Simulation summary

Compound; Symmetry; Case; Method; Remark; Result
monoclinic CdV2Br6; C2/m; sheet, layer count 2; HSE06+D3; not the ground state; "mean distance to the nearest neighbour 2.665 Å; height between the outermost atoms 9.494 Å; mean spacing of the layers 6.397 Å"
orthorhombic ZnMg4Sr; Pmma; Sr_Mg[0] center (next to 8 Mg, 2 Sr and 2 Zn), 24-atom supercell; DFT (PBEsol); -; density of states within about 0.4 eV of the Fermi level 0.510 states/eV per atom
Ga3Al5N4P4; Pm; neutral Ga vacancy (next to 3 N), 32-atom cell, from the pure elements; SevenNet-l3i5+D3(BJ) (machine-learned potential); doubtful: it relaxed to a cell whose proportions differ from the given one's by over 8%; formation energy 2.36 eV
Hf2CoNi6; C2/m; (001) surface, 17.8 Å film; DFT (r2SCAN); -; work function 4.88 eV
CdI2-type SiS2; P-3m1; sheet, 2 layers; PET-OMat-S+D3(BJ) (machine-learned potential); -; cleavage energy 0.34 J/m2
monoclinic silicon(IV) selenide; P2_1/c; Pd_Si center (site 2 of 2), sublattice concentration 1/8; HSE06+D3(BJ); -; "net spin moment of the cell 0.000 μB; largest spin moment on one atom 0.000 μB"
tetragonal GaCuY2; P4/mmm; (110) surface plane, film thickness 4.9 Å; hybrid DFT (HSE06); doubtful: it includes the strain energy of another functional's geometry; surface energy 1.13 J/m2
cubic MoV2; Fd-3m; neutral vanadium-on-Mo antisite, 24-atom simulation cell, Mo-rich chemical potentials; MACE-MPA-0 (machine-learned potential); -; formation energy 0.50 eV